Calculated properties

formula, space group, method, calculated band gap (including any spin-orbit correction) minus the self-trapped hole level depth [eV]
NaSnOF3, Pnma, "derived from HSE06, and from the study of self-trapping (r2SCAN, with the carrier's self-interaction removed), with any spin-orbit correction", 1.44
ordered In0.5Al0.5Br2, Pnna, "derived from HSE06, and from the study of self-trapping (r2SCAN, with the carrier's self-interaction removed), with any spin-orbit correction", 2.38